optB88-vdW predicts that Nb3Mo2CrC4N2 [C2/m] (remark: not the ground state; doubtful) has an electronic density of states near the Fermi level (within about 0.4 eV) of 0.512 states/eV per atom.
DFT (PBEsol) predicts that La2ZnAs4 (lanthanum zinc arsenide) [P-4m2] has an electronic density of states near the Fermi level (within about 0.4 eV) of 0.273 states/eV per atom.
DFT (r2SCAN) predicts that a neutral Pd vacancy defect in Fe4RhPd4 intermetallic [I4/mmm] (27-atom cell) has an electronic density of states near the Fermi level (within about 0.4 eV) of 0.752 states/eV per atom, a spin polarization near the Fermi level of -61.25 %, a total magnetic moment per cell of 44.99 μ_B and a maximum local spin moment of 3.347 μ_B.
hybrid DFT (HSE06) gives Ta5Sb4 [I4/m] an electronic density of states near the Fermi level (within about 0.4 eV) of 0.315 states/eV per atom.